Calculated properties

MnFe$_6$Ge$_6$ (space group P6/mmm), uniaxial [11$\bar{2}$0] strain of +1% by PBEsol+DMFT → largest local d moment surviving at long times in the paramagnet 3.665 Bohr magnetons, largest equal-time local magnetic moment of any d shell 3.787 Bohr magnetons
ordered In$_{0.6}$Al$_{0.4}$P$_{0.2}$Sb$_{0.8}$ (space group C2) by AM05 → calculated E$_g$ 0.43 eV
Ta$_3$Ni (space group Cmmm), at 8 GPa by EAM (force field) → mean atomic volume 15.2 Å^3/atom
LuCu2O4 (space group I41/a), +2% uniaxial strain along [001], other dimensions held by r2SCAN → average nearest-neighbor distance 1.943 Å, shortest O nearest-neighbour distance 1.880 Å, maximum distance from O to its first-shell neighbors 1.919 Å